First-principles data

Formula & System & Method & Remark & C 1s core ionization energy (relative to the vacuum level of the surface with no adsorbate, calibrated using one experimental peak) [eV] \\
\hline
(101) face of alpha-cristobalite SiO$_2$ carrying 4.9 hydroxyls per square nanometre as single silanols & C atom (in C6H15HfN2; bonded to 2 H, N and C) of the adsorbed product of the step O-Hf(NEtMe)3* → O-Hf(NEtMe)(NMeCHMe)* + HNEtMe (earlier: Hf(NEtMe)4 binds at O-H and loses NEtMe as HNEtMe), adsorbate coverage of 0.61 per nm² & PBEsol ΔSCF on r2SCAN+rVV10 geometries & its lab check passed, but had no case like this; the product may have lower forms & 290.80 \\